Al<sub>5</sub>Zn [Cm, monoclinic] by r²SCAN => density of electronic states at ε<sub>F</sub> 0.38 per eV per atom
Sc3Zn5 [I4/mmm] by r²SCAN => density of electronic states at ε<sub>F</sub> 0.25 per eV per atom
Ca8Pt2Au [Cm] by r²SCAN => density of electronic states at ε<sub>F</sub> 0.68 per eV per atom
Ni<sub>9</sub>S<sub>8</sub> [Fm-3m, cubic] by r²SCAN => density of electronic states at ε<sub>F</sub> 0.74 per eV per atom
ScPdSn [P-62c] by r²SCAN => density of electronic states at ε<sub>F</sub> 0.33 per eV per atom
Sc8Ge3PTe4 [R-3m] by r²SCAN => density of electronic states at ε<sub>F</sub> 0.21 per eV per atom
SnAg<sub>2</sub>Mg [P4/mmm, tetragonal] by r²SCAN => density of electronic states at ε<sub>F</sub> 0.32 per eV per atom
Sn<sub>2</sub>BiAgS<sub>4</sub> [P2/m, monoclinic] by r²SCAN => density of electronic states at ε<sub>F</sub> 0.064 per eV per atom
AlInYLa [P4mm, tetragonal] by r²SCAN => density of electronic states at ε<sub>F</sub> 0.53 per eV per atom
Ag<sub>5</sub>PdBa<sub>6</sub> [Cmmm, orthorhombic] by r²SCAN => density of electronic states at ε<sub>F</sub> 0.82 per eV per atom
GaLaGe<sub>2</sub> [P-3m1, trigonal] by r²SCAN => density of electronic states at ε<sub>F</sub> 0.53 per eV per atom
In<sub>3</sub>Ca<sub>4</sub> [R-3, rhombohedral] by r²SCAN => density of electronic states at ε<sub>F</sub> 0.48 per eV per atom